- AgGa5Se4S4 (P-42m): r2SCAN √⟨u_c²⟩ of S at 298 K 0.102 angstrom, u_rms of S perpendicular to c at 298 K 0.098 angstrom
- CuNi3O4 (copper nickel oxide) (Cmmm): r2SCAN+U r.m.s. amplitude of vibration of oxygen parallel to the a axis at 298 K 0.069 angstrom, RMS atomic displacement (O, b axis, 298 K) 0.079 angstrom, √⟨u_c²⟩ of O at 298 K 0.069 angstrom
- Ag2AuAlF6 (silver gold aluminum fluoride) (C2/m): r2SCAN r.m.s. amplitude of vibration of aluminum parallel to the a axis at 298 K 0.091 angstrom, RMS atomic displacement (Al, b axis, 298 K) 0.111 angstrom, √⟨u_c²⟩ of Al at 298 K 0.105 angstrom, r.m.s. amplitude of vibration of fluorine parallel to the a axis at 298 K 0.123 angstrom, RMS atomic displacement (F, b axis, 298 K) 0.164 angstrom, √⟨u_c²⟩ of F at 298 K 0.148 angstrom
- Ca8P5Cl (I-4): r2SCAN √⟨u_c²⟩ of Ca at 298 K 0.101 angstrom, u_rms of Ca perpendicular to c at 298 K 0.103 angstrom, √⟨u_c²⟩ of P at 298 K 0.092 angstrom, u_rms of P perpendicular to c at 298 K 0.096 angstrom, √⟨u_c²⟩ of Cl at 298 K 0.176 angstrom, u_rms of Cl perpendicular to c at 298 K 0.118 angstrom
- Bi2FeCrO6 (R3): r2SCAN+U √⟨u_c²⟩ of O at 298 K 0.086 angstrom, u_rms of O perpendicular to c at 298 K 0.085 angstrom
- wollastonite (monocalcium silicate) (P-1): r2SCAN r.m.s. amplitude of vibration of oxygen parallel to the a axis at 298 K 0.096 angstrom, RMS atomic displacement (O, b axis, 298 K) 0.089 angstrom, √⟨u_c²⟩ of O at 298 K 0.091 angstrom
- SrZnNi(PO4)2 (P-1): r2SCAN+U r.m.s. amplitude of vibration of oxygen parallel to the a axis at 298 K 0.089 angstrom, RMS atomic displacement (O, b axis, 298 K) 0.094 angstrom, √⟨u_c²⟩ of O at 298 K 0.094 angstrom
- monoclinic zirconium(IV) oxide (P21/c): r2SCAN r.m.s. amplitude of vibration of zirconium parallel to the a axis at 298 K 0.055 angstrom, RMS atomic displacement (Zr, b axis, 298 K) 0.053 angstrom, √⟨u_c²⟩ of Zr at 298 K 0.055 angstrom, r.m.s. amplitude of vibration of oxygen parallel to the a axis at 298 K 0.071 angstrom, RMS atomic displacement (O, b axis, 298 K) 0.075 angstrom, √⟨u_c²⟩ of O at 298 K 0.074 angstrom
- ZnSnTeO6 (P321): r2SCAN √⟨u_c²⟩ of Zn at 298 K 0.083 angstrom, u_rms of Zn perpendicular to c at 298 K 0.083 angstrom, √⟨u_c²⟩ of Sn at 298 K 0.065 angstrom, u_rms of Sn perpendicular to c at 298 K 0.058 angstrom, √⟨u_c²⟩ of Te at 298 K 0.062 angstrom, u_rms of Te perpendicular to c at 298 K 0.054 angstrom
- H-type lanthanum pyrosilicate: r2SCAN r.m.s. amplitude of vibration of lanthanum parallel to the a axis at 298 K 0.076 angstrom, RMS atomic displacement (La, b axis, 298 K) 0.081 angstrom, √⟨u_c²⟩ of La at 298 K 0.073 angstrom, r.m.s. amplitude of vibration of silicon parallel to the a axis at 298 K 0.069 angstrom, RMS atomic displacement (Si, b axis, 298 K) 0.070 angstrom, √⟨u_c²⟩ of Si at 298 K 0.067 angstrom
- Cd4TeSe2S (I-42m): r2SCAN+rVV10 √⟨u_c²⟩ of S at 298 K 0.121 angstrom, u_rms of S perpendicular to c at 298 K 0.126 angstrom
- MnSiO3 (manganese(II) metasilicate) (P21/c): r2SCAN+U r.m.s. amplitude of vibration of oxygen parallel to the a axis at 298 K 0.084 angstrom, RMS atomic displacement (O, b axis, 298 K) 0.100 angstrom, √⟨u_c²⟩ of O at 298 K 0.086 angstrom
- Ba7Ge(BO3)6 (R-3): r2SCAN √⟨u_c²⟩ of Ba at 298 K 0.102 angstrom, u_rms of Ba perpendicular to c at 298 K 0.099 angstrom, √⟨u_c²⟩ of Ge at 298 K 0.068 angstrom, u_rms of Ge perpendicular to c at 298 K 0.075 angstrom, √⟨u_c²⟩ of B at 298 K 0.084 angstrom, u_rms of B perpendicular to c at 298 K 0.089 angstrom
- Ba3Si4P6 (P21/m): r2SCAN r.m.s. amplitude of vibration of phosphorus parallel to the a axis at 298 K 0.083 angstrom, RMS atomic displacement (P, b axis, 298 K) 0.120 angstrom, √⟨u_c²⟩ of P at 298 K 0.094 angstrom
- LaIr2B2 (lanthanum iridium boride) (Fddd): r2SCAN r.m.s. amplitude of vibration of boron parallel to the a axis at 298 K 0.092 angstrom, RMS atomic displacement (B, b axis, 298 K) 0.077 angstrom, √⟨u_c²⟩ of B at 298 K 0.080 angstrom
- AgCuHgSnTe4 (I-4): r2SCAN+rVV10 √⟨u_c²⟩ of Sn at 298 K 0.122 angstrom, u_rms of Sn perpendicular to c at 298 K 0.121 angstrom, √⟨u_c²⟩ of Te at 298 K 0.131 angstrom, u_rms of Te perpendicular to c at 298 K 0.130 angstrom
- Ca2CuRuO6 (calcium copper ruthenium oxide) (P21/c): r2SCAN r.m.s. amplitude of vibration of ruthenium parallel to the a axis at 298 K 0.058 angstrom, RMS atomic displacement (Ru, b axis, 298 K) 0.057 angstrom, √⟨u_c²⟩ of Ru at 298 K 0.058 angstrom, r.m.s. amplitude of vibration of oxygen parallel to the a axis at 298 K 0.080 angstrom, RMS atomic displacement (O, b axis, 298 K) 0.082 angstrom, √⟨u_c²⟩ of O at 298 K 0.083 angstrom
- CrHf3Se8 (R-3m): r2SCAN+rVV10 √⟨u_c²⟩ of Cr at 298 K 0.121 angstrom, u_rms of Cr perpendicular to c at 298 K 0.095 angstrom, √⟨u_c²⟩ of Hf at 298 K 0.135 angstrom, u_rms of Hf perpendicular to c at 298 K 0.091 angstrom, √⟨u_c²⟩ of Se at 298 K 0.116 angstrom, u_rms of Se perpendicular to c at 298 K 0.099 angstrom
- Rb2As3 (rubidium arsenide) (Fmmm): r2SCAN+rVV10 r.m.s. amplitude of vibration of rubidium parallel to the a axis at 298 K 0.171 angstrom, RMS atomic displacement (Rb, b axis, 298 K) 0.150 angstrom, √⟨u_c²⟩ of Rb at 298 K 0.171 angstrom, r.m.s. amplitude of vibration of arsenic parallel to the a axis at 298 K 0.139 angstrom, RMS atomic displacement (As, b axis, 298 K) 0.217 angstrom, √⟨u_c²⟩ of As at 298 K 0.146 angstrom
- BaPr2ZnO5 (I4/mcm): r2SCAN √⟨u_c²⟩ of Ba at 298 K 0.085 angstrom, u_rms of Ba perpendicular to c at 298 K 0.089 angstrom, √⟨u_c²⟩ of Pr at 298 K 0.071 angstrom, u_rms of Pr perpendicular to c at 298 K 0.063 angstrom, √⟨u_c²⟩ of Zn at 298 K 0.058 angstrom, u_rms of Zn perpendicular to c at 298 K 0.078 angstrom
- SrTi2O5 (strontium titanium oxide) (Cmcm): r2SCAN r.m.s. amplitude of vibration of strontium parallel to the a axis at 298 K 0.070 angstrom, RMS atomic displacement (Sr, b axis, 298 K) 0.132 angstrom, √⟨u_c²⟩ of Sr at 298 K 0.109 angstrom, r.m.s. amplitude of vibration of titanium parallel to the a axis at 298 K 0.074 angstrom, RMS atomic displacement (Ti, b axis, 298 K) 0.076 angstrom, √⟨u_c²⟩ of Ti at 298 K 0.081 angstrom
- Y2AlSi2 (Immm): r2SCAN r.m.s. amplitude of vibration of yttrium parallel to the a axis at 298 K 0.070 angstrom, RMS atomic displacement (Y, b axis, 298 K) 0.072 angstrom, √⟨u_c²⟩ of Y at 298 K 0.065 angstrom, r.m.s. amplitude of vibration of aluminum parallel to the a axis at 298 K 0.075 angstrom, RMS atomic displacement (Al, b axis, 298 K) 0.088 angstrom, √⟨u_c²⟩ of Al at 298 K 0.096 angstrom
- Cu2SiS3 (Cmc21): r2SCAN r.m.s. amplitude of vibration of copper parallel to the a axis at 298 K 0.122 angstrom, RMS atomic displacement (Cu, b axis, 298 K) 0.118 angstrom, √⟨u_c²⟩ of Cu at 298 K 0.110 angstrom, r.m.s. amplitude of vibration of silicon parallel to the a axis at 298 K 0.081 angstrom, RMS atomic displacement (Si, b axis, 298 K) 0.081 angstrom, √⟨u_c²⟩ of Si at 298 K 0.080 angstrom
- AgPb2Br5 (silver lead bromide) (C2/c): r2SCAN+rVV10 r.m.s. amplitude of vibration of silver parallel to the a axis at 298 K 0.226 angstrom, RMS atomic displacement (Ag, b axis, 298 K) 0.195 angstrom, √⟨u_c²⟩ of Ag at 298 K 0.177 angstrom, r.m.s. amplitude of vibration of lead parallel to the a axis at 298 K 0.205 angstrom, RMS atomic displacement (Pb, b axis, 298 K) 0.172 angstrom, √⟨u_c²⟩ of Pb at 298 K 0.160 angstrom
- ScZrV2O6 (scandium zirconium vanadium oxide) (P1): r2SCAN+U r.m.s. amplitude of vibration of scandium parallel to the a axis at 298 K 0.063 angstrom, RMS atomic displacement (Sc, b axis, 298 K) 0.063 angstrom, √⟨u_c²⟩ of Sc at 298 K 0.065 angstrom, r.m.s. amplitude of vibration of zirconium parallel to the a axis at 298 K 0.063 angstrom, RMS atomic displacement (Zr, b axis, 298 K) 0.063 angstrom, √⟨u_c²⟩ of Zr at 298 K 0.060 angstrom
- MgCoCr4O8 (magnesium cobalt chromium oxide) (I-4m2): r2SCAN+U √⟨u_c²⟩ of Mg at 298 K 0.070 angstrom, u_rms of Mg perpendicular to c at 298 K 0.068 angstrom, √⟨u_c²⟩ of Co at 298 K 0.067 angstrom, u_rms of Co perpendicular to c at 298 K 0.067 angstrom, √⟨u_c²⟩ of Cr at 298 K 0.058 angstrom, u_rms of Cr perpendicular to c at 298 K 0.057 angstrom
- Pb2(CO3)F2 (Pbcn): r2SCAN r.m.s. amplitude of vibration of oxygen parallel to the a axis at 298 K 0.147 angstrom, RMS atomic displacement (O, b axis, 298 K) 0.119 angstrom, √⟨u_c²⟩ of O at 298 K 0.171 angstrom, r.m.s. amplitude of vibration of fluorine parallel to the a axis at 298 K 0.118 angstrom, RMS atomic displacement (F, b axis, 298 K) 0.142 angstrom, √⟨u_c²⟩ of F at 298 K 0.130 angstrom
- MnOF (C2/m): r2SCAN+U r.m.s. amplitude of vibration of manganese parallel to the a axis at 298 K 0.086 angstrom, RMS atomic displacement (Mn, b axis, 298 K) 0.059 angstrom, √⟨u_c²⟩ of Mn at 298 K 0.061 angstrom, r.m.s. amplitude of vibration of oxygen parallel to the a axis at 298 K 0.117 angstrom, RMS atomic displacement (O, b axis, 298 K) 0.062 angstrom, √⟨u_c²⟩ of O at 298 K 0.069 angstrom
- Ba2SrS3 (barium strontium sulfide) (P-3m1): r2SCAN+rVV10 √⟨u_c²⟩ of Ba at 298 K 0.098 angstrom, u_rms of Ba perpendicular to c at 298 K 0.096 angstrom, √⟨u_c²⟩ of Sr at 298 K 0.095 angstrom, u_rms of Sr perpendicular to c at 298 K 0.098 angstrom, √⟨u_c²⟩ of S at 298 K 0.101 angstrom, u_rms of S perpendicular to c at 298 K 0.101 angstrom
- AlGeTe3 (P-31m): r2SCAN+rVV10 √⟨u_c²⟩ of Al at 298 K 0.149 angstrom, u_rms of Al perpendicular to c at 298 K 0.108 angstrom, √⟨u_c²⟩ of Ge at 298 K 0.141 angstrom, u_rms of Ge perpendicular to c at 298 K 0.095 angstrom, √⟨u_c²⟩ of Te at 298 K 0.132 angstrom, u_rms of Te perpendicular to c at 298 K 0.103 angstrom
- BaY2O4 (barium yttrium oxide) (Cmcm): r2SCAN r.m.s. amplitude of vibration of barium parallel to the a axis at 298 K 0.074 angstrom, RMS atomic displacement (Ba, b axis, 298 K) 0.090 angstrom, √⟨u_c²⟩ of Ba at 298 K 0.085 angstrom, r.m.s. amplitude of vibration of yttrium parallel to the a axis at 298 K 0.070 angstrom, RMS atomic displacement (Y, b axis, 298 K) 0.074 angstrom, √⟨u_c²⟩ of Y at 298 K 0.070 angstrom
- MgH4S2I2 (Cmm2): r2SCAN+rVV10 r.m.s. amplitude of vibration of magnesium parallel to the a axis at 298 K 0.160 angstrom, RMS atomic displacement (Mg, b axis, 298 K) 0.160 angstrom, √⟨u_c²⟩ of Mg at 298 K 0.140 angstrom, r.m.s. amplitude of vibration of hydrogen parallel to the a axis at 298 K 0.268 angstrom, RMS atomic displacement (H, b axis, 298 K) 0.291 angstrom, √⟨u_c²⟩ of H at 298 K 0.313 angstrom